Simulation summary

## orthorhombic IrSi [Pnma], N bound to the Ir vacancy, N next to 3 Si and 1 Ir, including the vacancy's formation, N taken from N2 gas, removed Ir referred to the pure element
DFT (r2SCAN) results
remark: not checked against measurements
heat of solution without zero-point correction: 1.92 eV
E_sol (with ZPE): 1.96 eV